First-principles data

* monoclinic GaCl₂Br (C2/m): r2SCAN+D3(BJ) cell volume per atom 31 Å³/atom
* trigonal Ti₂AgAl₃ (P3m1): PET-OMat-S (machine-learned potential) C44 29.44 GPa, isotropic Poisson ratio (VRH) 0.344, longitudinal sound velocity v_l (polycrystalline) 5.382 km s⁻¹, polycrystalline transverse sound velocity 2.627 km s⁻¹, Debye temperature from elastic constants 341.8 K